Computed values

H2O2* → OOH* + H* over Mo(110) carrying 1.1 PhMe/nm², 1.75 nm² cell
functional: RPBE//rev-vdW-DF2
remark: only an estimate, as no saddle converged; a reactant or product has no intact minimum; the clean surface's cell may differ in width; the clean surface's value is doubtful
E_TS(covered) − E_TS(clean), both relative to the gas phase: 0.09 eV

SiO2/4H-SiC(11-20), O atom (bonded to 2 Si at 1.62 to 1.63 Å with an angle of 139°; 3.2 Å from the defect's centre; 3.5 Å into the amorphous SiO2 from the other interface) at interstitial C (charge -1; spin moment 1 μB; 4.5 Å into the amorphous SiO2 from the interface) in a stack
functional: PBEsol ΔSCF on HSE06 geometries
remark: atoms' shifts narrowly missed their lab check; one small model of the interface; the mean of any spin-split line
O 1s core-level shift relative to the same atom in the defect-free structure: -0.31 eV

ZrO2 (zirconium(IV) oxide) (P21/c), baddeleyite structure, axes a < b < c, β = 99°, in tension along [001], other stresses relaxed
functional: r2SCAN meta-GGA
remark: not checked against measurements; the functionals may not fail in the same way; the crystal gives way abruptly
engineering strain at the peak of the tensile stress–strain curve: 8.1 %

exit-channel complex of the gas-phase WH2Cl3 + AlH3 → WH3Cl2 + AlH2Cl ligand exchange, doublet
functional: PW6B95-D3(BJ)//ωB97X-D3(BJ) (ωB97X-V for some structures)
remark: not checked against measurements; a structure keeps a stray imaginary mode; strong spin-orbit coupling is left out
ΔH_298 with respect to the isolated reactants: -191.7 kJ mol⁻¹

RhH(PF3)4 on PF3-precovered Rh(111) (1.9 PF3/nm²), 1.57 nm² cell
functional: optB88-vdW//rev-vdW-DF2
remark: the same calculation in rev-vdW-DF2 missed its lab check on clean surfaces
energy of adsorption (negative = exothermic): -2.04 eV

aqueous H2O2/NH3 oxidation of the edge SiHF-Si bond on an H-terminated Si10 cage representing Si(100), 3 further explicit waters, etchant at 1 mol/L, its parts already together, multistep oxidation
functional: PBE0-D3(BJ)/SMD//B3LYP-D4
remark: this method missed its lab check; the change with temperature is unreliable
log10 of the per-bond transition state theory rate in s⁻¹ at 80 °C with 1 M preformed etchant complex: 6.8

a regular O atom near the interface of amorphous SiO2 on amorphous InGaZnO4 (model 2), 4.2 Å into the amorphous InGaZnO4 from interface 1, total charge +1, reaction: O-H → H on another O, sought towards the channel's middle
functional: HISS
remark: one path at one site in one model; an end point may not be fully relaxed; the climb out of an intermediate well exceeds this barrier; more than one step, with one saddle converged; not checked against measurements
forward activation energy: 0.41 eV

Aurivillius-phase strontium bismuth tantalum oxide (Cmc21), Fe_Ta center
functional: r2SCAN meta-GGA
Bader charge of the Fe atom in charge state 0: 1.98 e
Bader charge of the Fe atom in charge state -1: 1.95 e
Bader charge of the Fe atom in charge state -2: 1.89 e
Bader charge of the Fe atom in charge state -3: 1.61 e

a-In–Ga–Zn–O with cation ratio In:Ga:Zn = 1:2:1, O atom (neighbours Ga at 1.82 Å (which has 4 O), Ga at 1.89 Å (4 O), Ga at 2.23 Å (5 O); 3.09 Å from the defect) at an O vacancy holding one H (charge -1; as H on metal; the missing O was bonded to 1 In and 2 Zn; nearest metals Zn at 1.7 Å, Zn at 1.9 Å, In at 2.3 Å, Ga at 3.3 Å and Ga at 3.7 Å)
functional: r²SCAN ΔSCF
remark: not checked against measurements; a learned potential made the glass; metals trap two of the electrons, and in HSE06 such forms are almost never as stable as charge +1; without the cell's charged background, about 0.2 eV higher per unit of positive charge
E_B(O 1s) − ⟨E_B(O 1s, defect-free film)⟩: 0.49 eV

t-phase Hf0.5Zr0.5O2 (space group P42/nmc) with 3.12 cation% Sr and 6.25 cation% Ta, stress-free, one quasi-random Zr15Hf14Ta2SrO64 cell
functional: GGA-PBEsol
remark: the same calculation in r2SCAN+rVV10 missed its lab check; the tetragonal cell is distorted, and is tetragonal only on average
average clamped static dielectric constant: 33.8
smallest principal component of the clamped static dielectric tensor: 25.4
intermediate principal low-frequency dielectric constant at constant strain, ionic plus electronic: 35.5
largest principal low-frequency dielectric constant, clamped (fixed strain): 40.6

HCOOH-adsorbed hydroxylated m-HfO2 (001) surface, 7.6 bridging OH groups/nm², coverage 0.95 per nm², reacted: split into CHO2 (on Hf) and H (on O), 1 O-H bond opened
functional: ωB97M-V//r²SCAN+rVV10
remark: not checked against measurements; other products may be lower
adsorption energy with surface reaction, referenced to the gas-phase molecule (exothermic negative): -1.65 eV

yttrium aluminum garnet (Y3Al5O12), C_Y center
functional: HSE06 hybrid DFT
remark: this charge state isn't settled
shortest C–O bond length, q = -4: 1.45 Å
off-center distance of the C dopant, charge state -4: 2.60 Å